Calculated properties

Calculations on GeAsSe(001) on a monoclinic BiVO4(010) substrate, coincidence cell 2 with r2SCAN+rVV10 yield a work of separation of 0.361 J/m², a shortest distance across of 2.94 Å and an interface dipole of -0.438 eV.
Calculations on MoC(10-10) on an Au(100) substrate, coincidence cell 3 with r2SCAN+rVV10 yield a work of separation of 2.87 J/m², a shortest distance across of 2.19 Å and a contact potential of 0.152 eV.
Calculations on FePt(001) on a hexagonal GaN(11-20) substrate with r2SCAN+rVV10 (remark: this method failed a lab check: work of separation) yield a work of separation of 2.36 J/m².
With r2SCAN+rVV10, we obtain for Pm-3m CsBr(110) on P63/mmc MoSe2(0001) a work of separation of 0.253 J/m², a shortest distance across of 3.65 Å and an interface dipole of -0.225 eV.
Calculations on WSi2(001) on a GdInO3(10-10) substrate with r2SCAN+rVV10 (remark: this method failed a lab check: work of separation) yield a work of separation of 2.09 J/m².
With r2SCAN+rVV10, we obtain for Pm-3m SmRh(110) on F-43m AlAs(110) (remark: this method failed a lab check: work of separation) a work of separation of 1.88 J/m².
With r2SCAN+rVV10, we obtain for Fm-3m Al(111) on I-42m Cu2CdSnTe4(101), fit 4 (remark: this method failed a lab check: work of separation) a work of separation of 1.02 J/m².
Calculations on NbP(101) on an Au(111) substrate, coincidence cell 3 with r2SCAN+rVV10 yield a work of separation of 2.58 J/m², a shortest distance across of 2.40 Å and a contact potential of -0.742 eV.
Calculations on Pt(111) on a TaO2(101) substrate, coincidence cell 2 with r2SCAN+rVV10 yield a work of separation of 3.73 J/m², a shortest distance across of 2.57 Å and a contact potential of 2.38 eV.
With r2SCAN+rVV10, we obtain for LuIr2(110) on a ScGe(001) substrate a work of separation of 4.03 J/m², a shortest distance across of 2.42 Å and a contact potential of 0.898 eV.
Calculations on LaB6(111) on a TeO3(0001) substrate, coincidence cell 2 with r2SCAN+rVV10 (remark: this method failed a lab check: work of separation) yield a work of separation of 5.52 J/m².
Calculations on I4/mmm In(110) on Pnma Pt3Ge2(101) with r2SCAN+rVV10 yield a work of separation of 1.92 J/m², a shortest distance across of 2.68 Å and a contact potential of -1.11 eV.
Calculations on FeCo(110) on a SiGe(110) substrate with r2SCAN+rVV10 (remark: this method failed a lab check: work of separation) yield a work of separation of 3.40 J/m².
Calculations on TiO2(100) (P42/mnm) on a rhombohedral Al2O3(01-12) substrate with r2SCAN+rVV10 yield a work of separation of 1.47 J/m², a shortest distance across of 1.78 Å and an interface dipole of 0.439 eV.
Calculations on Al(100) on a Ba2ZnN2(001) substrate with r2SCAN+rVV10 (remark: this method failed a lab check: work of separation) yield a work of separation of 1.07 J/m².
Calculations on Nd2O3(0001) on a CaZn2P2(0001) substrate with r2SCAN+rVV10 yield a work of separation of 1.77 J/m², a shortest distance across of 2.02 Å and an interface dipole of -1.44 eV.